Computed values

H-terminated Si(111) (one H per top-layer Si atom), surface Si atom (bonded to 3 Si, and to O of the adsorbate; level with the adsorbate-free surface's top heavy atom) beside reacted acetone (turned into C3H7O (with H from the slab, on Si)), θ = 0.87 nm⁻² by r2SCAN on r2SCAN+rVV10 geometries (remark: other products may be lower) → initial-state Bader charge of Si (no core hole) 0.93 e, Q_Bader of Si (final state, incl. core-hole charge) -0.29 e
bare Si₀.₅Ge₀.₅(100) slab with surface dimers buckled in a p(2 × 2) pattern, surface Si atom (bonded to Si and 2 Ge, and to F of the adsorbate; 0.4 Å below the adsorbate-free surface's top heavy atom; one of 2 alike) beside reacted XeF2 (split into Xe (with no bond to the surface) and 2 × F (on Si)), θ = 0.82 nm⁻² by r2SCAN on r2SCAN+rVV10 geometries (remark: one random arrangement of the alloy; other products may be lower) → initial-state Bader charge of Si (no core hole) 0.94 e, Q_Bader of Si (final state, incl. core-hole charge) 0.20 e, range (max − min) of Si 2p3/2 shifts over like atoms in the initial-state approximation 0.33 eV
bare β-Si3N4(0001), Si atom (in C5H16NSi2; bonded to N and 3 C) of reacted SiMe3(NHSiMe3) (split into C5H16NSi2 (on N and Si) and CH3 (on Si)), coverage 0.67 per nm² by r2SCAN on r2SCAN+rVV10 geometries (remark: the surface is metastable, as it has a lower form; other products may be lower) → initial-state Bader charge of Si (no core hole) 2.81 e, Q_Bader of Si (final state, incl. core-hole charge) 1.95 e, screening electrons gained by the adsorbate with the core hole (Bader count, which overstates charge transfer) 0.16
NH₂-terminated α-cristobalite SiO₂(101) (4.9 NH₂/nm²), Si atom (in Cl5Si2; bonded to 2 Cl and Si, and to N of the surface) of the adsorbed product of the step N-H* + Si2Cl6 → N-Si(SiCl3)Cl2* + HCl (SiCl3 = trichlorosilyl), θ = 0.61 nm⁻² by r2SCAN on r2SCAN+rVV10 geometries (remark: one of several forms of this termination; the surface is metastable, as it has a lower form; the product may have lower forms) → initial-state Bader charge of Si (no core hole) 2.40 e, Q_Bader of Si (final state, incl. core-hole charge) 1.62 e, screening electrons gained by the adsorbate with the core hole (Bader count, which overstates charge transfer) 0.32